According to derived from AMSET without the carriers' screening of phonons (r2SCAN's bands fitted to HSE06's, with spin-orbit coupling), and from the phonons' Boltzmann equation (r2SCAN+rVV10), MoTe2 (R-3m) (temperature: 300) has a peak n-type ZT at 600 K with the lattice thermal conductivity scaled from 300 K of 0.51.